DFT results

At the a collision-limit estimate on PBE0-D3(BJ) level, the gas-phase reaction [InCl2(OAc)]2 → 2 InCl2(OAc) (remark: not checked against measurements) shows a log10 of the upper-bound first-order rate constant (s⁻¹) in the high-pressure limit at 200 °C of 8.4, a log10 of the upper-bound first-order rate constant (s⁻¹) in the high-pressure limit at 300 °C of 10.3 and a log10 of the upper-bound first-order rate constant (s⁻¹) in the high-pressure limit at 400 °C of 11.6.

At the a collision-limit estimate on CCSD(T)//PBE0-D3(BJ) level, the gas-phase reaction Ni(dmap)2 → Ni(dmap) + dmap (dmap: 1-dimethylamino-2-propoxo) (remark: not checked against measurements; a ground state's spin is unsure; the program warned about an electronic state) shows a log10 of the upper-bound first-order rate constant (s⁻¹) in the high-pressure limit at 200 °C of -31.2, a log10 of the upper-bound first-order rate constant (s⁻¹) in the high-pressure limit at 300 °C of -21.8 and a log10 of the upper-bound first-order rate constant (s⁻¹) in the high-pressure limit at 400 °C of -15.2.

At the a collision-limit estimate on ωB97M(2)//PBE0-D3(BJ) level, the gas-phase reaction Os(PF3)5 → Os(PF3)4 + PF3 (remark: not checked against measurements) shows a log10 of the upper-bound first-order rate constant (s⁻¹) in the high-pressure limit at 200 °C of -5.1, a log10 of the upper-bound first-order rate constant (s⁻¹) in the high-pressure limit at 300 °C of -0.8 and a log10 of the upper-bound first-order rate constant (s⁻¹) in the high-pressure limit at 400 °C of 2.2.

At the a collision-limit estimate on PBE0-D3(BJ) level, the gas-phase reaction Ge(triaz)2 → Ge(triaz) + triaz (triaz: 1,3-diisopropyltriazenido) (remark: not checked against measurements) shows a log10 of the upper-bound first-order rate constant (s⁻¹) in the high-pressure limit at 200 °C of -7.4, a log10 of the upper-bound first-order rate constant (s⁻¹) in the high-pressure limit at 300 °C of -2.2 and a log10 of the upper-bound first-order rate constant (s⁻¹) in the high-pressure limit at 400 °C of 1.3.

According to a collision-limit estimate on ωB97M(2)//PBE0-D3(BJ), the gas-phase reaction Fe(CO)4(NCMe) → Fe(CO)3(NCMe) + CO (NCMe: acetonitrile) (remark: not checked against measurements; far from the other functionals; a ground state's spin is unsure) has a log10 of the upper-bound first-order rate constant (s⁻¹) in the high-pressure limit at 200 °C of -3.0, a log10 of the upper-bound first-order rate constant (s⁻¹) in the high-pressure limit at 300 °C of 0.9 and a log10 of the upper-bound first-order rate constant (s⁻¹) in the high-pressure limit at 400 °C of 3.7.

At the a collision-limit estimate on ωB97M(2)//PBE0-D3(BJ) level, the gas-phase reaction GeMe3F → GeMe3 + F (remark: not checked against measurements) shows a log10 of the upper-bound first-order rate constant (s⁻¹) in the high-pressure limit at 200 °C of -44.7, a log10 of the upper-bound first-order rate constant (s⁻¹) in the high-pressure limit at 300 °C of -33.9 and a log10 of the upper-bound first-order rate constant (s⁻¹) in the high-pressure limit at 400 °C of -26.3.

According to a collision-limit estimate on CCSD(T)//PBE0-D3(BJ), the gas-phase reaction SiCl3(OH) → SiCl3 + OH (remark: not checked against measurements) has a log10 of the upper-bound first-order rate constant (s⁻¹) in the high-pressure limit at 200 °C of -41.8, a log10 of the upper-bound first-order rate constant (s⁻¹) in the high-pressure limit at 300 °C of -31.4 and a log10 of the upper-bound first-order rate constant (s⁻¹) in the high-pressure limit at 400 °C of -24.2.

At the a collision-limit estimate on CCSD(T)//PBE0-D3(BJ) level, the gas-phase reaction InHMe2 → InMe2 + H (remark: not checked against measurements) shows a log10 of the upper-bound first-order rate constant (s⁻¹) in the high-pressure limit at 200 °C of -16.2, a log10 of the upper-bound first-order rate constant (s⁻¹) in the high-pressure limit at 300 °C of -10.5 and a log10 of the upper-bound first-order rate constant (s⁻¹) in the high-pressure limit at 400 °C of -6.4.

At the a collision-limit estimate on ωB97M(2)//PBE0-D3(BJ) level, the gas-phase reaction InBr3(OH2) → InBr3 + H2O (remark: not checked against measurements) shows a log10 of the upper-bound first-order rate constant (s⁻¹) in the high-pressure limit at 200 °C of 8.4, a log10 of the upper-bound first-order rate constant (s⁻¹) in the high-pressure limit at 300 °C of 9.8 and a log10 of the upper-bound first-order rate constant (s⁻¹) in the high-pressure limit at 400 °C of 10.8.

According to a collision-limit estimate on CCSD(T)//PBE0-D3(BJ), the gas-phase reaction Co(allyl)(CO)3 → Co(allyl)(CO)2 + CO (remark: not checked against measurements; a large T1 diagnostic) has a log10 of the upper-bound first-order rate constant (s⁻¹) in the high-pressure limit at 200 °C of 6.1, a log10 of the upper-bound first-order rate constant (s⁻¹) in the high-pressure limit at 300 °C of 8.2 and a log10 of the upper-bound first-order rate constant (s⁻¹) in the high-pressure limit at 400 °C of 9.7.

At the a collision-limit estimate on ωB97M(2)//PBE0-D3(BJ) level, the gas-phase reaction Ir(EtCp)(chd) → Ir(EtCp) + chd (chd: 1,3-cyclohexadiene) (remark: not checked against measurements) shows a log10 of the upper-bound first-order rate constant (s⁻¹) in the high-pressure limit at 200 °C of -33.1, a log10 of the upper-bound first-order rate constant (s⁻¹) in the high-pressure limit at 300 °C of -23.6 and a log10 of the upper-bound first-order rate constant (s⁻¹) in the high-pressure limit at 400 °C of -16.9.

At the a collision-limit estimate on CCSD(T)//PBE0-D3(BJ) level, the gas-phase reaction ScCp2(NH2) → ScCp2 + NH2 (remark: not checked against measurements) shows a log10 of the upper-bound first-order rate constant (s⁻¹) in the high-pressure limit at 200 °C of -25.6, a log10 of the upper-bound first-order rate constant (s⁻¹) in the high-pressure limit at 300 °C of -18.0 and a log10 of the upper-bound first-order rate constant (s⁻¹) in the high-pressure limit at 400 °C of -12.6.

At the a collision-limit estimate on ωB97M-V//PBE0-D3(BJ) level, the gas-phase reaction GaH3(OH2) → GaH3 + H2O (remark: not checked against measurements) shows a log10 of the upper-bound first-order rate constant (s⁻¹) in the high-pressure limit at 200 °C of 10.6, a log10 of the upper-bound first-order rate constant (s⁻¹) in the high-pressure limit at 300 °C of 11.4 and a log10 of the upper-bound first-order rate constant (s⁻¹) in the high-pressure limit at 400 °C of 12.0.

According to a collision-limit estimate on r²SCAN-D4//PBE0-D3(BJ), the gas-phase reaction W(CO)5(SMe2) → W(CO)5 + Me2S (remark: not checked against measurements) has a log10 of the upper-bound first-order rate constant (s⁻¹) in the high-pressure limit at 200 °C of 1.5, a log10 of the upper-bound first-order rate constant (s⁻¹) in the high-pressure limit at 300 °C of 4.5 and a log10 of the upper-bound first-order rate constant (s⁻¹) in the high-pressure limit at 400 °C of 6.6.

According to a collision-limit estimate on CCSD(T)//PBE0-D3(BJ), the gas-phase reaction ZnCl(NMe2) → ZnCl + NMe2 (remark: not checked against measurements) has a log10 of the upper-bound first-order rate constant (s⁻¹) in the high-pressure limit at 200 °C of -14.3, a log10 of the upper-bound first-order rate constant (s⁻¹) in the high-pressure limit at 300 °C of -8.6 and a log10 of the upper-bound first-order rate constant (s⁻¹) in the high-pressure limit at 400 °C of -4.5.

According to a collision-limit estimate on CCSD(T)//PBE0-D3(BJ), the gas-phase reaction HfH(OMe)3 → Hf(OMe)3 + H (remark: not checked against measurements) has a log10 of the upper-bound first-order rate constant (s⁻¹) in the high-pressure limit at 200 °C of -18.5, a log10 of the upper-bound first-order rate constant (s⁻¹) in the high-pressure limit at 300 °C of -12.0 and a log10 of the upper-bound first-order rate constant (s⁻¹) in the high-pressure limit at 400 °C of -7.5.

According to a collision-limit estimate on r²SCAN-D4//PBE0-D3(BJ), the gas-phase reaction Co(Me-amd)2 → Co(Me-amd) + Me-amd (Me-amd: N,N'-dimethylacetamidinato) (remark: not checked against measurements; a ground state's spin is unsure) has a log10 of the upper-bound first-order rate constant (s⁻¹) in the high-pressure limit at 200 °C of -22.9, a log10 of the upper-bound first-order rate constant (s⁻¹) in the high-pressure limit at 300 °C of -15.4 and a log10 of the upper-bound first-order rate constant (s⁻¹) in the high-pressure limit at 400 °C of -10.2.

According to a collision-limit estimate on PBE0-D3(BJ), the gas-phase reaction Hf(vinyl)4 → Hf(vinyl)3 + vinyl (remark: not checked against measurements) has a log10 of the upper-bound first-order rate constant (s⁻¹) in the high-pressure limit at 200 °C of -18.4, a log10 of the upper-bound first-order rate constant (s⁻¹) in the high-pressure limit at 300 °C of -11.9 and a log10 of the upper-bound first-order rate constant (s⁻¹) in the high-pressure limit at 400 °C of -7.2.

At the a collision-limit estimate on ωB97M-V//PBE0-D3(BJ) level, the gas-phase reaction AlEt3(NHMe2) → AlEt3 + HNMe2 (remark: not checked against measurements) shows a log10 of the upper-bound first-order rate constant (s⁻¹) in the high-pressure limit at 200 °C of 6.2, a log10 of the upper-bound first-order rate constant (s⁻¹) in the high-pressure limit at 300 °C of 8.4 and a log10 of the upper-bound first-order rate constant (s⁻¹) in the high-pressure limit at 400 °C of 9.9.

At the a collision-limit estimate on CCSD(T)//PBE0-D3(BJ) level, the gas-phase reaction InHCl2 → InCl2 + H (remark: not checked against measurements) shows a log10 of the upper-bound first-order rate constant (s⁻¹) in the high-pressure limit at 200 °C of -14.8, a log10 of the upper-bound first-order rate constant (s⁻¹) in the high-pressure limit at 300 °C of -9.4 and a log10 of the upper-bound first-order rate constant (s⁻¹) in the high-pressure limit at 400 °C of -5.5.

At the a collision-limit estimate on ωB97M-V//PBE0-D3(BJ) level, the gas-phase reaction Hf(NMe2)3(OH) → Hf(NMe2)2(OH) + NMe2 (remark: not checked against measurements) shows a log10 of the upper-bound first-order rate constant (s⁻¹) in the high-pressure limit at 200 °C of -23.5, a log10 of the upper-bound first-order rate constant (s⁻¹) in the high-pressure limit at 300 °C of -16.0 and a log10 of the upper-bound first-order rate constant (s⁻¹) in the high-pressure limit at 400 °C of -10.8.

At the a collision-limit estimate on r²SCAN-D4//PBE0-D3(BJ) level, the gas-phase reaction ZrF(OH)3 → Zr(OH)3 + F (remark: not checked against measurements) shows a log10 of the upper-bound first-order rate constant (s⁻¹) in the high-pressure limit at 200 °C of -54.4, a log10 of the upper-bound first-order rate constant (s⁻¹) in the high-pressure limit at 300 °C of -42.1 and a log10 of the upper-bound first-order rate constant (s⁻¹) in the high-pressure limit at 400 °C of -33.4.

According to a collision-limit estimate on ωB97M-V//PBE0-D3(BJ), the gas-phase reaction As(SiMe3)3 → As(SiMe3)2 + SiMe3 (remark: not checked against measurements) has a log10 of the upper-bound first-order rate constant (s⁻¹) in the high-pressure limit at 200 °C of -13.2, a log10 of the upper-bound first-order rate constant (s⁻¹) in the high-pressure limit at 300 °C of -7.3 and a log10 of the upper-bound first-order rate constant (s⁻¹) in the high-pressure limit at 400 °C of -3.2.

According to a collision-limit estimate on ωB97M-V//PBE0-D3(BJ), the gas-phase reaction W(CO)5(CNMe) → W(CO)4(CNMe) + CO (CNMe: methyl isocyanide) (remark: not checked against measurements) has a log10 of the upper-bound first-order rate constant (s⁻¹) in the high-pressure limit at 200 °C of -0.7, a log10 of the upper-bound first-order rate constant (s⁻¹) in the high-pressure limit at 300 °C of 2.9 and a log10 of the upper-bound first-order rate constant (s⁻¹) in the high-pressure limit at 400 °C of 5.3.

At the a collision-limit estimate on r²SCAN-D4//PBE0-D3(BJ) level, the gas-phase reaction Bi(tBu)Cl2 → BiCl2 + tBu (remark: not checked against measurements) shows a log10 of the upper-bound first-order rate constant (s⁻¹) in the high-pressure limit at 200 °C of 2.0, a log10 of the upper-bound first-order rate constant (s⁻¹) in the high-pressure limit at 300 °C of 5.1 and a log10 of the upper-bound first-order rate constant (s⁻¹) in the high-pressure limit at 400 °C of 7.3.

At the a collision-limit estimate on ωB97M(2)//PBE0-D3(BJ) level, the gas-phase reaction Ca(thd)2 → Ca(thd) + thd (thd: 2,2,6,6-tetramethyl-3,5-heptanedionato) (remark: not checked against measurements) shows a log10 of the upper-bound first-order rate constant (s⁻¹) in the high-pressure limit at 200 °C of -35.3, a log10 of the upper-bound first-order rate constant (s⁻¹) in the high-pressure limit at 300 °C of -25.3 and a log10 of the upper-bound first-order rate constant (s⁻¹) in the high-pressure limit at 400 °C of -18.3.

According to a collision-limit estimate on CCSD(T)//PBE0-D3(BJ), the gas-phase reaction W(CO)5(PEt3) → W(CO)5 + PEt3 (remark: not checked against measurements) has a log10 of the upper-bound first-order rate constant (s⁻¹) in the high-pressure limit at 200 °C of -5.9, a log10 of the upper-bound first-order rate constant (s⁻¹) in the high-pressure limit at 300 °C of -1.4 and a log10 of the upper-bound first-order rate constant (s⁻¹) in the high-pressure limit at 400 °C of 1.7.

According to a collision-limit estimate on PBE0-D3(BJ), the gas-phase reaction Si(NMe2)2 → Si(NMe2) + NMe2 (remark: not checked against measurements) has a log10 of the upper-bound first-order rate constant (s⁻¹) in the high-pressure limit at 200 °C of -16.8, a log10 of the upper-bound first-order rate constant (s⁻¹) in the high-pressure limit at 300 °C of -10.5 and a log10 of the upper-bound first-order rate constant (s⁻¹) in the high-pressure limit at 400 °C of -6.1.

At the a collision-limit estimate on r²SCAN-D4//PBE0-D3(BJ) level, the gas-phase reaction SiF3I → SiF2I + F (remark: not checked against measurements) shows a log10 of the upper-bound first-order rate constant (s⁻¹) in the high-pressure limit at 200 °C of -52.1, a log10 of the upper-bound first-order rate constant (s⁻¹) in the high-pressure limit at 300 °C of -39.9 and a log10 of the upper-bound first-order rate constant (s⁻¹) in the high-pressure limit at 400 °C of -31.3.

According to a collision-limit estimate on ωB97M-V//PBE0-D3(BJ), the gas-phase reaction SiH2(NMe2)2 → SiH(NMe2)2 + H (remark: not checked against measurements) has a log10 of the upper-bound first-order rate constant (s⁻¹) in the high-pressure limit at 200 °C of -25.9, a log10 of the upper-bound first-order rate constant (s⁻¹) in the high-pressure limit at 300 °C of -18.4 and a log10 of the upper-bound first-order rate constant (s⁻¹) in the high-pressure limit at 400 °C of -13.1.

According to a collision-limit estimate on ωB97M(2)//PBE0-D3(BJ), the gas-phase reaction Cu(hfac)2(thf) → Cu(hfac)2 + THF (hfac: hexafluoroacetylacetonato, thf: tetrahydrofuran) (remark: not checked against measurements) has a log10 of the upper-bound first-order rate constant (s⁻¹) in the high-pressure limit at 200 °C of 11.6 and a log10 of the upper-bound first-order rate constant (s⁻¹) in the high-pressure limit at 300 °C of 12.9.

At the a collision-limit estimate on r²SCAN-D4//PBE0-D3(BJ) level, the gas-phase reaction [ZnMe(OAc)]2 → 2 ZnMe(OAc) (remark: not checked against measurements) shows a log10 of the upper-bound first-order rate constant (s⁻¹) in the high-pressure limit at 200 °C of 8.5, a log10 of the upper-bound first-order rate constant (s⁻¹) in the high-pressure limit at 300 °C of 10.3 and a log10 of the upper-bound first-order rate constant (s⁻¹) in the high-pressure limit at 400 °C of 11.6.